Computed values

compound & space group & system & experimental value & theory & remark & result \\
\hline
K2MgPbTe4 & I-42m & - & - & WC & doubtful: the gap is so narrow that the bands may be inverted & hole mass (harmonic mean over directions) 0.620 m_e \\
TaNbW2 & Fm-3m & - & - & SevenNet-0 (machine-learned potential) & - & bulk modulus 253 GPa \\
ZrSn2S5Se & P3m1 & - & - & HSE06+D3(BJ) & - & volume 22.0 Å³ per atom \\
hexagonal ScCuSi & P6$_{3}$/mmc & biaxially strained by +0.8% in the (0001) plane & - & HSE06 & - & volume 16.1 Å³ per atom \\
BaSrCuAg & F-43m & - & - & PBEsol & - & volume 28.6 Å³ per atom \\
monoclinic Zn$_{2}$HgSeTe$_{2}$ & Cm & - & - & r2SCAN & - & lowest optical phonon at the zone centre (negative if imaginary) 30.80 cm⁻¹ \\
rhombohedral Al$_{5}$P$_{3}$Sb$_{2}$ & R3m & biaxially strained by -4.5% in the (10$\bar{1}$0) plane, cell otherwise fixed & - & r2SCAN & - & lowest optical phonon at the zone centre (negative if imaginary) 33.24 cm⁻¹ \\
Sc2Te & I4/mmm & +1.5% biaxial strain in the (001) plane & - & PBEsol & - & lowest optical phonon at the zone centre (negative if imaginary) 85.28 cm⁻¹ \\
trigonal InSiTe$_{3}$ & P$\bar{3}$1m & biaxially strained by +2.4% in the (0001) plane & - & HSE03 & - & theoretical band gap 0.83 eV \\
hexagonal BaPtSe & P6$_{3}$/mmc & - & - & r2SCAN & - & formation energy -1.33 eV per atom \\
orthorhombic Ba$_{2}$LiO$_{3}$ & Immm & - & - & PBEsol & - & density of states within about 0.2 eV of the Fermi level 1.401 states/eV per atom; shear modulus (Hill average) 16.67 GPa; Young's modulus (Hill average) 46.33 GPa; Poisson's ratio (Hill average) 0.390; longitudinal speed of sound in a polycrystal 4.104 km/s; transverse speed of sound in a polycrystal 1.743 km/s \\
tetragonal Bi$_{2}$O$_{2}$BrI & P4mm & - & - & LDA & - & volume 21.6 Å³ per atom \\
cubic ScTiMo$_{4}$ & F$\bar{4}$3m & - & - & PBEsol & - & Drude plasma energy (mean over directions) 5.035 eV; resistivity times mean free path, ρλ (mean over directions) 9.820 10⁻¹⁶ Ω m²; Poisson's ratio (Hill average) 0.352; longitudinal speed of sound in a polycrystal 5.933 km/s; transverse speed of sound in a polycrystal 2.834 km/s; elastic Debye temperature 368.9 K \\
tetragonal CaAgPtGe$_{2}$ & I$\bar{4}$m2 & - & - & HSE06 & doubtful: it includes the strain energy of another functional's geometry & formation energy -0.53 eV per atom \\
L12 MnNi$_{3}$ & Pm$\bar{3}$m & - & saturation moment per atom 1.1 μB (Cu3Au type, 0 K, ordered) & HSE06 & - & magnetic moment 1.46 μB per atom \\
MgZn3TeSe3 & Pm & - & - & AM05 & - & theoretical band gap 1.18 eV \\
Cd2Ga2S5 & P-3m1 & on the lattice of Mg2Ga2S5 & - & BEEF-vdW & without LO-TO splitting & highest zone-center phonon 443 cm⁻¹ \\
cubic Fr$_{2}$NaAlF$_{6}$ & Fm$\bar{3}$m & - & - & PET-MAD-S 1.6 (machine-learned potential) & - & lowest optical phonon at the zone centre (negative if imaginary) 47.78 cm⁻¹ \\
tetragonal Au$_{2}$AgZn & P4/mmm & - & - & r2SCAN & - & resistivity from phonons at 300 K (in the basal plane) 5.028 μΩ cm; resistivity from phonons at 300 K (along c) 6.253 μΩ cm; electron-phonon coupling constant λ 0.339; electrons' mean free path at 300 K 17.82 nm \\
Sr2IrH5 & I4mm & +3.6% uniaxial strain along [001], other dimensions held & - & HSE06 & - & theoretical band gap 1.25 eV \\
hexagonal ZrNbAlC & P$\bar{6}$m2 & - & - & PET-MAD-S 1.6 (machine-learned potential) & - & elastic constant C44 117.5 GPa; Poisson's ratio (Hill average) 0.212; longitudinal speed of sound in a polycrystal 6.870 km/s; transverse speed of sound in a polycrystal 4.154 km/s; elastic Debye temperature 544.6 K \\
BaCaW2S8 & I-4 & - & - & SevenNet-0+D3(BJ) (machine-learned potential) & - & formation energy -1.12 eV per atom \\
tetragonal Sr$_{3}$CaBr$_{8}$ & I4/mmm & - & - & r2SCAN & - & formation energy -2.48 eV per atom \\
cubic Al$_{4}$P$_{3}$N & P$\bar{4}$3m & - & - & HSE06 & - & hole mass (harmonic mean over directions) 0.402 m_e \\
orthorhombic ScAlTa$_{2}$O$_{8}$ & Imm2 & - & - & PBEsol & - & bulk modulus 217 GPa \\
tetragonal In$_{2}$Ga$_{2}$P$_{3}$As & P$\bar{4}$m2 & - & - & r2SCAN & - & formation energy -0.41 eV per atom \\
Ta2W2Ru & C2/m & - & - & PET-MAD-S 1.6 (machine-learned potential) & - & shear modulus (Hill average) 102.8 GPa; Young's modulus (Hill average) 266.0 GPa; Poisson's ratio (Hill average) 0.293; longitudinal speed of sound in a polycrystal 4.543 km/s; transverse speed of sound in a polycrystal 2.457 km/s; elastic Debye temperature 322.7 K \\
monoclinic PdGeS$_{4}$ & C2/m & - & - & rVV10 & - & lowest optical phonon at the zone centre (negative if imaginary) 119.6 cm⁻¹ \\
hexagonal LaCu$_{2}$Ga$_{3}$ & P6/mmm & - & - & LAK & - & formation energy -0.47 eV per atom \\
VNbGe4 & C2/m & - & - & r2SCAN & - & formation energy -0.15 eV per atom \\
orthorhombic Hf$_{2}$ZrTiN$_{4}$ & Pmmm & - & - & r2SCAN+D3(BJ) & - & density of states within about 0.2 eV of the Fermi level 0.350 states/eV per atom \\
monoclinic Sr$_{2}$Ca$_{2}$Zn$_{2}$Bi$_{3}$As & Cm & - & - & HSE06 & doubtful: it includes the strain energy of another functional's geometry & energy of mixing from SrCaZnAs2 and SrCaZnBi2 in the Cmc21 structure 10.72 meV/atom \\